DFT results

According to HISS, extra H atom at an interstitial site near the amorphous HfO₂/amorphous SiO₂ interface (within amorphous SiO₂, 0.7 Å off interface 2, attached to 1 O in charge state q = +1, to 1 Hf in charge state q = -1, electron chemical potential at the VBM of a-HfO₂, H₂ molecules as reference) (remark: one site in one model; its depth differs with its charge; not checked against measurements) has a defect formation energy in charge state +1 of -3.82 eV and a defect formation energy in charge state -1 of 4.96 eV.
According to r²SCAN+rVV10, a single W adatom on W(110) with In in a quarter of its top layer (remark: the adatom is metastable, as it's lower once it enters or rearranges the surface; the added element's arrangement is assumed) has an energy change for site exchange with a surface atom of -1.787 eV.